First-principles data

crystal	case	method	remark	Cu-O distance in the transition state (breaking bond) [Å]	net Bader charge on the adsorbate in the transition state [e]
reaction Cu(acac)2* → Cu(acac)* + acac* on Al-terminated θ-CuAl2(001) precovered with 1.1 acac per nm²	1.83 nm² cell, acac: acetylacetonate	rev-vdW-DF2	the saddle has no imaginary mode on a rigid slab	3.07	-3.95